First-principles data

ferroelectric orthorhombic hafnia, H at an interstitial site complexed with H at an interstitial site (H_i–H_i), charge -2, C1 symmetry, atom: the defect's H with the longer distance to its nearest Hf, with 3 Hf, 1 H and 4 O as neighbours by r²SCAN -> on-site force constant along the stiffest axis (all other atoms fixed) 9.71 eV/Å², middle eigenvalue of the on-site force-constant matrix with all other atoms held fixed 7.04 eV/Å², smallest eigenvalue of the on-site force-constant matrix with all other atoms held fixed 3.81 eV/Å², H − D isotopic difference in harmonic zero-point vibrational energy (ZPVE) 72 meV
sinoite (disilicon dinitride oxide), O vacancy complexed with a substitutional Al impurity at the Si site (V_O–Al_Si), charge -1, C1 symmetry, atom: the defect's Al, with 3 N as neighbours by r²SCAN -> on-site force constant along the stiffest axis (all other atoms fixed) 23.2 eV/Å², middle eigenvalue of the on-site force-constant matrix with all other atoms held fixed 20.9 eV/Å², smallest eigenvalue of the on-site force-constant matrix with all other atoms held fixed 15.2 eV/Å²
zinc-blende indium(III) phosphide in F-43m, substitutional N impurity at the P site complexed with a substitutional Be impurity at the In site (N_P–Be_In), charge +2, Cs symmetry, atom: the defect's Be, with 1 N and 2 P as neighbours by r²SCAN -> on-site force constant along the stiffest axis (all other atoms fixed) 22.5 eV/Å², middle eigenvalue of the on-site force-constant matrix with all other atoms held fixed 8.96 eV/Å², smallest eigenvalue of the on-site force-constant matrix with all other atoms held fixed 3.82 eV/Å²
zinc-blende ZnSe, H at an interstitial site complexed with H at an interstitial site (H_i–H_i), charge 0, D2d symmetry, atom: one of the defect's two H, with 1 H as neighbours by r²SCAN -> on-site force constant along the stiffest axis (all other atoms fixed) 34.0 eV/Å², middle eigenvalue of the on-site force-constant matrix with all other atoms held fixed 1.32 eV/Å², smallest eigenvalue of the on-site force-constant matrix with all other atoms held fixed 0.44 eV/Å², H − D isotopic difference in harmonic zero-point vibrational energy (ZPVE) 57 meV
α-quartz germania in P3_121, H at an interstitial site complexed with an O vacancy (H_i–V_O), charge +1, C1 symmetry, atom: the defect's H, with 1 O as neighbours by r²SCAN -> on-site force constant along the stiffest axis (all other atoms fixed) 35.8 eV/Å², middle eigenvalue of the on-site force-constant matrix with all other atoms held fixed 5.52 eV/Å², smallest eigenvalue of the on-site force-constant matrix with all other atoms held fixed 1.83 eV/Å², H − D isotopic difference in harmonic zero-point vibrational energy (ZPVE) 89 meV
α-quartz silicon dioxide in P3_221, substitutional Sn impurity at the Si site complexed with a substitutional F impurity at the O site (Sn_Si–F_O), charge 0, C1 symmetry, atom: the defect's F, with 1 Si as neighbours by r²SCAN -> on-site force constant along the stiffest axis (all other atoms fixed) 36.2 eV/Å², middle eigenvalue of the on-site force-constant matrix with all other atoms held fixed 4.32 eV/Å², smallest eigenvalue of the on-site force-constant matrix with all other atoms held fixed 3.49 eV/Å²
magnesia in Fm-3m, substitutional B impurity at the Mg site complexed with a substitutional Al impurity at the Mg site (B_Mg–Al_Mg), charge +2, Cs symmetry, atom: the defect's B, with 3 O and 3 Mg as neighbours by r²SCAN -> on-site force constant along the stiffest axis (all other atoms fixed) 41.9 eV/Å², middle eigenvalue of the on-site force-constant matrix with all other atoms held fixed 41.1 eV/Å², smallest eigenvalue of the on-site force-constant matrix with all other atoms held fixed 17.1 eV/Å²
cubic yttria, substitutional F impurity at the O site complexed with a substitutional Al impurity at the Y site (F_O–Al_Y), charge 0, C1 symmetry, atom: the defect's Al, with 4 O as neighbours by r²SCAN -> on-site force constant along the stiffest axis (all other atoms fixed) 21.3 eV/Å², middle eigenvalue of the on-site force-constant matrix with all other atoms held fixed 18.5 eV/Å², smallest eigenvalue of the on-site force-constant matrix with all other atoms held fixed 16.0 eV/Å²